First-principles data

MgIrCuAl (F-43m); MS-B86bl (remark: doubtful: the k-mesh, or the interpolation on it, may be too coarse); density of states within about 0.4 eV of the Fermi energy 0.367 states/eV per atom
Fe2AlSi (No. 221), neutral antisite Si on the Al sublattice (8-fold site), 32 atoms/cell; DFT (PBEsol); density of states within about 0.4 eV of the Fermi energy 0.787 states/eV per atom